{"formula": "BaSr2Mg2", "sg": "Cmcm, no. 63", "xc": "DFT-r2SCAN", "NN Ba–Mg separation [angstrom]": 3.75}
{"formula": "K2AuSbCl6", "sg": "P1, no. 1", "xc": "r²SCAN+rVV10", "electric field gradient Vzz at Au [×10²¹ V/m²]": -37.3, "electric field gradient asymmetry η at the gold nucleus": 0.21, "magnitude of the Au quadrupole coupling constant [MHz]": 493, "max. NQR freq. (Au) [MHz]": 248}
{"formula": "Ba3Zn", "sg": "P4/mmm, no. 123", "xc": "DFT-r2SCAN", "unscreened plasma frequency [eV]": 2.28, "Fermi velocity vF (rms) [×10⁵ m/s]": 3.44, "interconnect figure of merit ρλ [×10⁻¹⁶ Ω m²]": 35.6, "ħω_p,min [eV]": 0.98, "highest plasma frequency ωp in any direction [eV]": 2.70, "ρλ product along the best axis [×10⁻¹⁶ Ω m²]": 26.2}
{"formula": "Li5ReO6", "sg": "C2/m, no. 12", "xc": "DFT-r2SCAN", "effective mass of the electron polaron [mₑ]": 4.4}
{"formula": "TiAgAl", "sg": "Imma, no. 74", "xc": "r²SCAN with spin–orbit coupling", "magnetocrystalline anisotropy constant [MJ/m³]": 0.12}
{"formula": "c-Si", "case": "substitutional platinum dopant, at the defect's most favorable μ limit", "xc": "r²SCAN with HSE06 band edges", "defect formation energy E^f for a mid-gap Fermi level [eV]": 1.81}
{"formula": "Ag2AuSbSe4", "sg": "I-4, no. 82", "case": "197Au Mössbauer parameters", "xc": "r²SCAN+rVV10", "quadrupole splitting ΔEQ of Au [mm/s]": -0.38, "electric field gradient Vzz at Au [×10²¹ V/m²]": -3.58, "electric field gradient asymmetry η at the gold nucleus": 0.00}
{"formula": "glassy La20Al20O60 (at.%)", "case": "silver interstitial, site-averaged", "xc": "DFT-HSE06", "remark": "this method missed its lab check; a learned potential made the glass", "vertical level position in the gap measured from EV, charge change +3 to +2 [eV]": 2.88, "+3 → +2 charge transition level below the conduction band bottom, atoms fixed in the relaxed structure of charge state +3 [eV]": 2.40}
{"formula": "CaNi2F6", "sg": "P-31m, no. 162", "xc": "GW (G0W0@r²SCAN)", "energy separation between the spin-up and spin-down conduction band minima [eV]": 0.03, "quasiparticle residue at the bottom of the conduction band": 0.76}
{"formula": "PbxMn1−xS (x = 0.25)", "sg": "Fm-3m, no. 225", "case": "random substitutional alloy", "xc": "r²SCAN+rVV10", "net spin magnetic moment per atom [μ_B/atom]": 0.00}
{"formula": "RbFe2AuBr8", "sg": "P-1", "xc": "r²SCAN+U+rVV10", "hole effective mass at 17° from the normal to the ac plane [mₑ]": 5.2, "hole effective mass at 16° from the a axis [mₑ]": 13, "hole eff. mass (12° from ab-plane normal) [mₑ]": 17}
{"formula": "La2Ni3AuSn4", "sg": "P-4m2", "xc": "DFT-r2SCAN", "magnitude of the Au quadrupole coupling constant [MHz]": 84.1, "max. NQR freq. (Au) [MHz]": 42.1}
{"formula": "Cr2CoRu", "sg": "Pmmm, no. 47", "xc": "r²SCAN with spin–orbit coupling", "magnetocrystalline anisotropy constant [MJ/m³]": 1.45, "magneto-crystalline anisotropy energy E_MCA [meV per magnetic atom]": 0.15, "μ₀H_K [T]": 5.5, "dimensionless magnetic hardness (κ)": 2.02, "upper bound on (BH)_max [kJ/m³]": 89}
{"formula": "Gd2Co2Hg", "sg": "Cmmm, no. 65", "xc": "DFT-r2SCAN", "electric field gradient Vzz at Hg [×10²¹ V/m²]": -27.0, "electric field gradient asymmetry η at the mercury nucleus": 0.09, "magnitude of the Hg quadrupole coupling constant [MHz]": 253, "max. NQR freq. (Hg) [MHz]": 127}
{"formula": "SrIrF6", "sg": "R-3", "xc": "DFT-r2SCAN", "electric field gradient Vzz at Ir [×10²¹ V/m²]": 46.2, "electric field gradient asymmetry η at the iridium nucleus": 0.00}
{"formula": "KCu4AsS4", "sg": "P21", "case": "on the r2SCAN structure", "xc": "G0W0@PBE", "computed lowest direct bandgap [eV]": 2.22}